Simulation summary

hexagonal ordered Sr₀.₅Ca₀.₅P in P6̄2m, temperature: 1200 by PET-MAD → thermal expansion anisotropy (α_max − α_min along the cell axes) from 300 K to 1200 K in MD with a universal potential 4.8 ppm/K